DFT results

According to r²SCAN, an O atom (bonded to 1 In and 2 Zn at 1.89 to 2.07 Å) in a-InGaZnO₄ at a low density of 5.24 g/cm³ (pristine structure from quench run 4) (remark: such values missed their lab check; a learned potential made the glass) has a nuclear quadrupole coupling constant C_Q of ¹⁷O of 6.03 MHz and a quadrupolar asymmetry of 0.17.